DFT results

CaPdSn (Pnma), DFT-r2SCAN optimised structure, b0 < a0 < c0 / r2SCAN + SOC / ρλ along the a axis at constant λ: 30.6 ×10⁻¹⁶ Ω m² / ρλ along the b axis at constant λ: 17.4 ×10⁻¹⁶ Ω m² / ρ₀λ product along c (constant mean free path approximation): 18.2 ×10⁻¹⁶ Ω m² / constant-mean-free-path ρλ (harmonic mean over the three principal axes): 20.7 ×10⁻¹⁶ Ω m²
ScIr3B (Pm-3m), r2SCAN structure / DFT (PBEsol) / ρ₀ × λ, isotropic constant electron mean free path: 13.9 ×10⁻¹⁶ Ω m²
Mo2C (Pbcn), r2SCAN structure, axes a < c < b / DFT (PBEsol) / ρλ along the a axis at constant λ: 9.50 ×10⁻¹⁶ Ω m² / ρλ along the b axis at constant λ: 13.8 ×10⁻¹⁶ Ω m² / ρ₀λ product along c (constant mean free path approximation): 9.43 ×10⁻¹⁶ Ω m² / constant-mean-free-path ρλ (harmonic mean over the three principal axes): 10.6 ×10⁻¹⁶ Ω m²
LaCu2Si2 (I4/mmm), structure optimized with r2SCAN / DFT (PBEsol) / ρλ along the a axis at constant λ: 16.2 ×10⁻¹⁶ Ω m² / ρ₀λ product along c (constant mean free path approximation): 13.4 ×10⁻¹⁶ Ω m² / constant-mean-free-path ρλ (harmonic mean over the three principal axes): 15.1 ×10⁻¹⁶ Ω m²
La2MgCu2 (P4/mbm), structure optimized with r2SCAN / LAK / ρλ along the a axis at constant λ: 16.6 ×10⁻¹⁶ Ω m² / ρ₀λ product along c (constant mean free path approximation): 15.4 ×10⁻¹⁶ Ω m² / constant-mean-free-path ρλ (harmonic mean over the three principal axes): 16.2 ×10⁻¹⁶ Ω m²
Sc4BCl6 (Pbam), r2SCAN structure, axes c < a < b / LAK / ρλ along the a axis at constant λ: 255 ×10⁻¹⁶ Ω m² / ρλ along the b axis at constant λ: 239 ×10⁻¹⁶ Ω m² / ρ₀λ product along c (constant mean free path approximation): 21.3 ×10⁻¹⁶ Ω m² / constant-mean-free-path ρλ (harmonic mean over the three principal axes): 54.6 ×10⁻¹⁶ Ω m²
HfCuGe2 (P4/nmm), structure optimized with r2SCAN / HSE06 hybrid DFT / ρλ along the a axis at constant λ: 11.6 ×10⁻¹⁶ Ω m² / ρ₀λ product along c (constant mean free path approximation): 21.2 ×10⁻¹⁶ Ω m² / constant-mean-free-path ρλ (harmonic mean over the three principal axes): 13.7 ×10⁻¹⁶ Ω m²
LuPd2Si2 (I4/mmm) / r2SCAN + SOC (remark: not checked against measurements) / ρλ along the a axis at constant λ: 14.6 ×10⁻¹⁶ Ω m² / ρ₀λ product along c (constant mean free path approximation): 7.55 ×10⁻¹⁶ Ω m² / product of bulk resistivity and electron mean free path, averaged over current directions, with constant mean free path: 11.1 ×10⁻¹⁶ Ω m²